DFT results

Task: estimate the r2SCAN result for Cu5O4(PO4)2 [P21/c].
Answer: average Bader volume of Cu 8.9 Å³, average Bader volume of P 2.8 Å³ and average Bader volume of O 12.7 Å³

Q: What does r2SCAN give for CaRhAs2 [I4/mmm]?
A: The average Bader volume of Ca is 13.5 Å³, the average Bader volume of Rh is 17.9 Å³ and the average Bader volume of As is 24.5 Å³.

Task: estimate the r2SCAN result for Ca2Au [C2/m].
Answer: average Bader volume of Ca 22.1 Å³ and average Bader volume of Au 48.5 Å³

Task: estimate the r2SCAN+rVV10 result for PtV2Te6 [C2/m].
Answer: average Bader volume of Pt 20.7 Å³, average Bader volume of V 11.5 Å³ and average Bader volume of Te 31.8 Å³

Q: What does r2SCAN give for K2RhN2 [P-3m1]?
A: The average Bader volume of K is 23.1 Å³, the average Bader volume of Rh is 36.4 Å³ and the average Bader volume of N is 15.3 Å³.

Task: estimate the r2SCAN result for Mg2Pd8Ga [C2/m].
Answer: average Bader volume of Mg 5.4 Å³, average Bader volume of Pd 17.9 Å³ and average Bader volume of Ga 12.0 Å³

Task: estimate the r2SCAN+rVV10 result for C9H11BBrF4FeO2Sb [P-1].
Answer: average Bader volume of Fe 10.0 Å³, average Bader volume of Sb 19.4 Å³, average Bader volume of H 6.0 Å³, average Bader volume of B 1.0 Å³, average Bader volume of C 10.9 Å³ and average Bader volume of O 19.2 Å³

Q: What does r2SCAN give for Sr4Pd2Au [Cm]?
A: The average Bader volume of Sr is 24.8 Å³, the average Bader volume of Pd is 40.2 Å³ and the average Bader volume of Au is 43.7 Å³.